Simulation summary

[PBEsol on HSE06 geometries] diamond-cubic Ge, substitutional Ga impurity neighboring a substitutional S impurity, at the measured lattice, charge 0, spin 1/2, about C3v symmetry, nucleus: Ge with 3 Ge at 2.45 to 2.46 Å and 1 S at 2.48 Å, with the most spin, mean of 3 alike (remark: the cell is far too small for this state; sensitive to the k-mesh; the isotropic part lacks core polarization): ⁷³Ge isotropic HF parameter a = -36.2 MHz, anisotropic ⁷³Ge hyperfine coupling constant b (A∥ = a + 2b) = -3.22 MHz